DFT results

Ni5ZnSe [P4/mmm]; r2SCAN+rVV10; enthalpy of formation -0.12 eV/atom
211 MAX phase Hf2AlC, on the lattice of Hf2GaC; SOGGA; density of states within about 0.2 eV of the Fermi energy 0.289 states/eV per atom